Calculated properties

r²SCAN+rVV10 gives a ferroelectric Pca2_1 ZrO₂(001) film sandwiched between Ti-terminated TiN(111) electrodes under short-circuit conditions (8 cation planes thick, rock-salt TiN strained to fit the film, abrupt single-domain model, polarization counted from cubic fluorite, with 1 O added for each outermost cation at its top interface, polarized away from the top interface, at the interface that the polarization points toward) (remark: not checked against measurements; the film reconstructed here) a 2D density of O(film)···Ti(electrode) close contacts of 22.5 per nm², a closest O(film)···Ti(electrode) contact of 2.06 Å, a mean interfacial bond length between film O and electrode Ti of 2.16 Å, a 2D density of Zr(film)···Ti(electrode) close contacts of 25.0 per nm², a closest Zr(film)···Ti(electrode) contact of 2.88 Å and a mean interfacial bond length between film Zr and electrode Ti of 3.32 Å.

rev-vdW-DF2 predicts that an adsorbed Cl atom on the Si-terminated NiSi₂(111) surface precovered with 7.8 H atoms/nm² (cell cross-section 1.15 nm^2) has a net Bader charge of the adsorbate of -0.72 e, a change in surface work function after adsorption of 0.14 eV and an upper end of the adsorbate's harmonic vibrational spectrum of 312 1/cm.

ωB97X-D3(BJ) predicts that the gas-phase protolysis SiHCl2OCH3 + CH3OH → SiCl2(OCH3)2 + H2 has an entropy of the singlet transition state relative to the separated reactants at 298 K and 1 bar of -171.4 J/(mol K) and a ΔZPVE from the separated reactants to the singlet TS of -4.4 kJ mol⁻¹.

rev-vdW-DF2 predicts that the reaction Ni(EtCp)2(g) + 5 CH3CH2OH(g) → Ni(s) + 5 CH3CHO(g) + 7 C2H4(g) (remark: this method missed its lab check, putting depositions too far uphill) has a reaction energy (electronic) of 5.77 eV, a free energy change of the reaction at 200 °C, 1 bar of each gas of 0.15 eV, a free energy change of the reaction at 300 °C, 1 bar of each gas of -0.85 eV and a free energy change of the reaction at 400 °C, 1 bar of each gas of -1.83 eV.

r²SCAN+rVV10 gives the etch step *TiF + *O + HF(g) + H2O(g) → *TiF-F + *O-H + H2O(g), where F is shared with Ti (HF splitting its H-F bond over TiF and O, with H2O as the proton's relay) on anatase TiO₂(101) with a fluorinated surface of 5.2 terminal and 5.2 bridging F per nm² (at a site with one Ti that starts bonded to O at 1.86, O at 1.93, O at 1.93, O at 1.96, O at 2.00 and F at 1.98 Å, 1.16 nm² cell) (remark: not checked against measurements) an energy of co-adsorption of both molecules prior to reaction (exothermic negative) of -0.78 eV and a ΔE_rxn with reactants and products at infinite separation of 0.39 eV.

r²SCAN with HSE06 band edges gives Pd on La's site in rhombohedral LaAlO3 in R-3c an E_ZPL (electron capture, initial charge -1) of 2.75 eV, a lattice relaxation energy for electron capture by the -1 charge state of 1.26 eV, a mean phonon energy Eph for capture of an electron by the -1 charge state of 56 meV, a configuration-coordinate crossing-point barrier for electron capture by the -1 charge state of 0.44 eV and a PL band width W(300 K) for electron capture by the -1 state of 0.70 eV.

RPBE//rev-vdW-DF2 predicts that the reaction Ni(Me-amd)2* → Ni(CH3NC(CH3)NCH2)(Me-amd)* + H* on Ni/Si-terminated NiSi(111) precovered with 3.9 I per nm² (1.54 nm² cell, Me-amd: N,N'-dimethylacetamidinate) (remark: the surface itself rearranges; the layer rearranges into a higher form than its reference, and a lower one may exist; an adsorbed state may be short-lived; it may split as it lands; the barrier may be far too high, as the path may not begin at the reactant's lowest pose) has an energy barrier for the surface reaction from the adsorbed initial state of 1.29 eV.

PBEsol gives the band of the bend of CH bonded to two C and Mo (the 3rd highest in wavenumber of 3 such; 2 modes per cell) at the reacting site after the step C5H5* → C5H4* + H* (earlier: Cp is adsorbed alone) on bare Mo(110) surface (supercell cross-section 1.1 nm²) (remark: such values missed their lab check in r2SCAN+rVV10; the product may have lower forms) a harmonic vibrational frequency (intensity-weighted average) of 766 1/cm.

B3LYP-D4/C-PCM gives the first transition state in the aqueous cleavage of the Si-H bond of Si(SiH3)2(OH)-H (a cluster model of silicon) by OH⁻ with N(CH3)4⁺ (3 further explicit waters, etchant at 1 mol/L, its parts already together, associative path; at this point: Si-O forms and H transfer) a Si–H distance to the leaving group of 1.478 Å, a magnitude of the imaginary vibrational frequency of 587 1/cm, a d(Si–O) of the forming bond of 2.601 Å and an angle between the forming bond and the leaving-group bond of 73 °.

rev-vdW-DF2 + harmonic transition-state theory gives inward diffusion of Si at the Al/Ru-terminated RuAl(110) surface (1.3 Si atoms/nm², from its most stable site on the surface to that 2.15 to 4.3 Å deep) (remark: not checked against measurements; the saddle leads to a state with a displaced host atom) a log₁₀ k (T = 200 °C, k in s⁻¹) of -40.9, a log₁₀ k (T = 300 °C, k in s⁻¹) of -31.7 and a log₁₀ k (T = 400 °C, k in s⁻¹) of -25.1.

r²SCAN on HSE06 geometries gives an iron dopant on a gallium site paired with a tin dopant on a gallium site in gallium(III) nitride (GaN) (charge +1, spin 5/2, about Cs symmetry, nucleus: Ga with 4 N at 1.92 to 1.97 Å, 3.23 Å from the atom with the most spin, mean of 2 alike) (remark: the isotropic part lacks core polarization; in a test radical the isotropic part was over 25% off the all-electron value) a gallium-69 contact hyperfine constant of 8.33 MHz and a b(⁶⁹Ga) (axial hf term, A∥ = a + 2b) of 1.14 MHz.

harmonic transition-state theory on RPBE//rev-vdW-DF2 predicts that the reaction Ni(tmeda)Cl* + AlH(CH3)2Cl* → Ni(tmeda)(CH3)Cl* + AlH(CH3)Cl* on Al-terminated Ni2Al3(10-11) (tmeda: tetramethylethylenediamine) (remark: the barrier may be far too high, as the path may not begin at the reactant's lowest pose) has a log10 of the forward rate constant in s⁻¹ at 200 °C, per site at unit coverages of -7.0, a log10 of the forward rate constant in s⁻¹ at 300 °C, per site at unit coverages of -3.5 and a log10 of the forward rate constant in s⁻¹ at 400 °C, per site at unit coverages of -1.0.

r2SCAN gives germanium impurity atoms dissolved in divanadium nitride (V₂N) in P3̄1m (chemical potentials bounded by the elemental phases or spontaneous vacancy formation, competing compounds not considered) (remark: this method missed its lab check; this route is in doubt) an equilibrium activation energy for diffusion by the V vacancy mechanism, relative to its most stable site (V-rich limit) of 5.52 eV and an equilibrium activation energy for diffusion by the V vacancy mechanism, relative to its most stable site (N-rich limit) of 3.27 eV.

PBE0-D3(BJ)/SMD//B3LYP-D4 gives water-induced Ge–N bond breaking at an oxidized germanium nitride surface under aqueous conditions (cluster model: GeF₃-NH₂) (model with 3 extra explicit waters, reacting associatively in pure water) (remark: this method missed its lab check; the change with temperature is unreliable) a common logarithm of the transition-state theory (TST) rate per bond per second in pure water at 80 °C of 1.6 and a common logarithm of the transition-state theory (TST) rate per bond per second in pure water at 160 °C of 3.6.

optB88-vdW//rev-vdW-DF2 predicts that the reaction HfHCp(NH)* → HfH(Cp)* + NH* on Hf/N-terminated HfN(100) (remark: the same calculation in rev-vdW-DF2 missed its lab check) has an energy barrier for the surface reaction from the adsorbed initial state of 2.27 eV.

r²SCAN on HSE06 geometries gives the tin–vacancy pair in cubic diamond (carbon) (charge +1, spin 1/2, about C2h symmetry, nucleus: C with 4 C at 1.52 to 1.55 Å, 2.41 Å from the atom with the most spin, mean of 4 alike) an atomic spin population (Voronoi partitioning) of 0.017 electrons.